| crystal | space group | case | theory | remark | surface energy [J/m^2] |
|---|---|---|---|---|---|
| tetragonal CeNi2GaAs | #107 | (100) surface, 6.1 Å film | MACE-MPA-0 (machine-learned potential) | - | 1.2 |
| orthorhombic NiAl2 | #71 | (001) surface, 8.0 Å film | MACE-MPA-0 (machine-learned potential) | - | 1.3 |
| orthorhombic CoNiSi2 | #25 | (110) surface, 6.6 Å film | LDA | doubtful: it includes the strain energy of another functional's geometry | 1.6 |
| Ta2O5 | Pmmn | (100) surface, 3.8 Å film | PBE | doubtful: it includes the strain energy of another functional's geometry | 0.5 |
| orthorhombic ordered CdS0.5Se0.5 | #31 | (100) surface, 8.4 Å film | r2SCAN | - | 0.4 |
| AuCu3-type YIn3 | - | (111) surface, 7.9 Å film | r2SCAN+rVV10 | doubtful: it includes the strain energy of another functional's geometry | 0.9 |
| hcp Y | - | (10-10) surface, 18.7 Å film | r2SCAN | - | 1.0 |
| hexagonal LaCl3 | - | (0001) surface, 10.8 Å film | LDA | - | 0.5 |
| tetragonal ordered Mg0.5Zn0.5O | #123 | (110) surface, 4.2 Å film | PBE+D3 | doubtful: it includes the strain energy of another functional's geometry | 1.1 |
| tetragonal ordered CdS0.4Se0.4Te0.2 | #119 | (100) surface, 8.6 Å film | PBE | doubtful: it includes the strain energy of another functional's geometry | 0.3 |
| tetragonal GaIn2PAs2 | #119 | (100) surface, 6.3 Å film | revPBE+D3 | doubtful: it includes the strain energy of another functional's geometry | 0.8 |
| gamma-CuTi-type TiAg | - | (110) surface, 8.1 Å film | PBE | doubtful: it includes the strain energy of another functional's geometry | 1.6 |
| wurtzite BP | - | (10-10) surface, 11.0 Å film | PET-OMAD-S (machine-learned potential) | - | 1.7 |
| monoclinic ordered NiGe0.5Si0.5 | #11 | (010) surface, 3.4 Å film | PW91 | doubtful: it includes the strain energy of another functional's geometry | 1.5 |
| Zr2InC MAX phase | - | (11-20) surface, 5.0 Å film | LDA | doubtful: it includes the strain energy of another functional's geometry | 2.2 |
| orthorhombic ZrTi2N3 | #71 | (010) surface, 6.6 Å film | PBE | - | 1.3 |